Simulation summary

crystal	space group	method	result
Br1 H1 I1 Sm1	R3m	r2SCAN+rVV10 shifted to the HSE06 gap	refractive index at 589 nm (across c) 2.32; refractive index at 589 nm (along c) 2.24
B4 Ba1 Se7	Pmn2₁	r2SCAN shifted to the HSE06 gap	refractive index at 589 nm (along a) 2.75; refractive index at 589 nm (along b) 2.71; refractive index at 589 nm (along c) 2.78